DFT results

- Na4C4PN3 [Fmm2]: PBEsol (remark: doubtful: the cell and its end members may not have kept one structure) NaCN–NaCP mixing energy (Pmmn endmembers as reference) 55.94 meV per atom